DFT-r2SCAN gives VHfSi [P4/nmm, No. 129] a magnetic moment of 0.00 μB per atom.

r²SCAN+U predicts that W2AlNiO8 [P1, No. 1] has a magnetic moment of 0.00 μB per atom.

DFT-r2SCAN predicts that Mn2FeB2 [P4/mbm] has a magnetic moment of 1.31 μB per atom.

DFT-HSE06 gives BiAsTeSe2 [R3m, No. 160] a magnetic moment of 0.00 μB per atom.

DFT-r2SCAN gives Li2SiS3 [Cmc2_1, No. 36] a magnetic moment of 0.00 μB per atom.

DFT-r2SCAN predicts that Ti6PtAu [Pm-3] has a magnetic moment of 0.00 μB per atom.

DFT-r2SCAN gives Ni16Mn6P7 [Fm-3m, No. 225] a magnetic moment of 0.00 μB per atom.

DFT-r2SCAN gives Ni3Co3Fe [I4mm, No. 107] a magnetic moment of 1.49 μB per atom.

DFT-r2SCAN predicts that Ti3InN [Pm-3m] has a magnetic moment of 0.00 μB per atom.

DFT-PBEsol gives NiYBC [P4/nmm, No. 129] a magnetic moment of 0.00 μB per atom.

DFT-r2SCAN gives Ta2Zn3O8 [C2/c, No. 15] a magnetic moment of 0.00 μB per atom.

DFT-r2SCAN predicts that Fe7Ca2O11 [C2/m, No. 12] has a magnetic moment of 0.00 μB per atom.